Calculated properties

crystal, space group, case, method, remark, result
amorphous In-Ga-Zn oxide (In:Ga:Zn = 2:1:3), -, "O atom (bonded to 2 Ga and 1 Zn; 3.13 Å from the defect) at an O vacancy holding one H (charge +1; as H on metal; the missing O was bonded to 3 In; nearest metals In at 2.1 Å, In at 2.2 Å, In at 2.6 Å, Ga at 2.7 Å and Ga at 3.2 Å)", LAK on r2SCAN geometries, such values missed their lab check; a learned potential made the glass, quadrupole coupling C_Q of ¹⁷O 4.41 MHz
"Ge(100)-(2×1) with coadsorbed SH and H (one pair per dimer, all SH along one edge of the dimer row)", -, "band of the bend of GeH bonded to three Ge (8 modes per cell), simulation cell of 1.3 nm²", r2SCAN+rVV10, not checked against measurements, "infrared intensity (per cell, field normal to the surface) 1.1 km/mol"
β-gallia, "C2/m, no. 12", "Hf_Ga–v_Ga center, Ga sites: CN = 4 to O, d_avg = 1.84 Å, and CN = 4 to O, d_avg = 1.84 Å, M = 2 μB (q = +2), 1 μB (q = +1)", DD-r2SCAN, one charge is never the lowest (negative U); the pair isn't bound at some charges; such values missed their lab check, vertical emission energy if radiative (electron capture at charge +2) 0.87 eV; vertical photoionization energy (electron release from charge +1) 5.18 eV
surface decomposition of SiH₃CH₃* to SiH₂CH₃* + H* on the Si termination of Mo₅Si₃(110), -, -, harmonic transition-state theory on optB88-vdW//rev-vdW-DF2, "the same calculation in rev-vdW-DF2 missed its lab check on barriers; the barrier may be too low, as DFT didn't follow the whole path; it probably has a faster way to split", "log10 of the forward rate constant in s⁻¹ (200 °C) 12.7; log10 of the forward rate constant in s⁻¹ (300 °C) 12.7; log10 of the forward rate constant in s⁻¹ (400 °C) 12.7; log10 of the backward rate constant in s⁻¹ (300 °C, per site at unit coverages) 6.3; log10 of the reaction probability per collision from the gas (300 °C) 0.0"
elemental silicon-I, -, "Au_Si–Crᵢ center, total spin moment of 2 μB in the +1 charge state and 3 μB in the 0 charge state", DD-r2SCAN, may be a broken-symmetry spin state; such values missed their lab check, vertical emission energy if radiative (electron capture at charge +1) 0.82 eV; vertical photoionization energy (electron release from charge 0) 0.97 eV; vertical emission energy if radiative (hole capture at charge 0) 0.18 eV; vertical photoionization energy (hole release from charge +1) 0.33 eV
the gas-phase dissociation CrO2H(NMe2) → CrO2(NMe2) + H, -, -, r2SCAN-D4//ωB97X-D3(BJ), not checked against measurements; the double hybrid and the other functionals disagree, bond dissociation energy at 0 K 2.49 eV
wurtzite aluminium nitride, "P6₃mc, no. 186", "C_Al, net magnetization 0 μB (q = -1), 1 μB (q = -2), metastable geometry for q = -1", DD-r2SCAN, it has rearranged away from the named sites; one charge is never the lowest (negative U); such values missed their lab check, "relaxation energy (charge -1, from the geometry of charge -2) 1.60 eV"
gas-phase dissociative electron attachment e⁻ + CrCp(CO)(NO) → CrCp(CO) + NO⁻, -, -, B2GP-PLYP-D3(BJ)//ωB97X-D3(BJ), not checked against measurements, thermochemical threshold energy at 0 K 1.37 eV
diamond (carbon), -, "Be_C–Sn_C center, charge -1, spin 1/2, about C3v symmetry, nucleus: C with 4 C at 1.54 Å, 3.95 Å from the atom with the most spin", PBEsol on HSE06 geometries, -, isotropic ¹³C hyperfine coupling a 22.0 MHz; axial ¹³C hyperfine coupling b (A∥ = a + 2b) 0.21 MHz; net spin on the atom (in its Voronoi cell) 0.004 electrons
pristine GaP(110), -, "reaction SbH3(g) → SbH2* + H* (dissociative adsorption; SbH2 goes to the Ga atom and H to the P atom) at two bonded surface atoms (bare Ga and bare P), simulation cell of area 1.25 nm²", r2SCAN+rVV10, -, length of the new Sb-Ga bond in the product 2.65 Å; length of the new H-P bond in the product 1.42 Å
ZrSiO4, I41/amd, Cu on Si's site, DD-RSH-CAM, this method missed its lab check, highest stable charge 1 e; lowest stable charge -3 e
Ga_Si point defect close to the interface of amorphous SiO₂ on amorphous InGaZnO₄, -, "within a-SiO₂, 5.7 Å beyond interface 2, first shell of 4 O", TASK, one site in one model; involves a charge at which the stack's own anions bond to each other; the same calculation in HSE06 missed its lab check, effective correlation energy U (charge 0) -0.25 eV